Computed values

[r2SCAN] orthorhombic AlCu₅La₁₂ (Immm, No. 71): d_NN(Cu–Cu) = 2.55 angstrom, nearest-neighbour La–Cu distance = 2.95 angstrom, nearest-neighbour La–Al distance = 3.44 angstrom
[r²SCAN+rVV10] rhombohedral Ce₃LiRb₄Te₈ (R3̄m, No. 166): largest magnetic moment from the spin density integrated over an atomic sphere = 0.66 μ_B
[r²SCAN+rVV10] triclinic C₈H₁₁NO₂S (P1̄, No. 2): conduction-band density-of-states effective mass = 6.0 m₀, effective density of states in the conduction band at 300 K = 3.7e+20 cm⁻³, energy separation to the next conduction band = 0.10 eV, hole effective mass m_p* = 5.6 m₀, hole DOS effective mass = 4.9 m₀, effective density of states for holes at T = 300 K = 2.7e+20 cm⁻³
[HSE06] tetragonal FeLaO₄Sr (I4mm, No. 107): theoretical smallest direct band-gap energy E_g,dir = 3.59 eV
[r2SCAN] tetragonal BiTi₂ (I4/mmm, No. 139): volume dependence of the magnetic moment, ∂ln m/∂ln V = 0.91, bulk modulus (K) = 74.4 GPa
[HSE06] triclinic B₄CuLi₆O₁₀ (P1, No. 1): theoretical band gap = 4.2 eV
[r²SCAN+U] monoclinic Cs₃O₈P₂Pu (C2/m, No. 12): EFG tensor eigenvalue V_zz for P = -2.05 ×10²¹ V/m², η_Q(P) = 0.12
[r²SCAN+U shifted to the HSE06 gap] rhombohedral F₃FrMn (R3̄m, No. 166): ordinary refractive index at 589 nm = 1.58, refractive index n_c at 589 nm = 1.59